Computed values

Crystal, Space group, Case, Method, Result
monoclinic Mn-Co-Pt compound MnCo5Pt4, No. 12, (11-2) slab, r²SCAN, work function 4.89 eV
triclinic calcium beryllium vanadium oxide (Ca3BeV12O32), No. 1, (010) slab, r²SCAN, surface energy 0.47 J/m²
tetragonal Pt-Cu-Al compound Pt2CuAl, No. 139, -, r²SCAN+rVV10, bulk modulus 225 GPa
tetragonal Eu4As2O, No. 139, (103) slab, RPBE, adsorption energy of whole N2 in RPBE -0.47 eV